Simulation summary

Co at the Σ5 (310)[001] symmetric tilt grain boundary in fcc Cu, sitting substitutionally on Cu positions, solute excess counted as 2.47 solute atoms per nm²
functional: r2SCAN meta-GGA
minimum Co–Cu separation: 2.58 angstrom
net atomic charge of the Co solute from Bader analysis: 0.33 e
change in grain boundary normal expansion with respect to the clean boundary: 0.01 angstrom
magnetic moment of the Co solute: 1.98 μB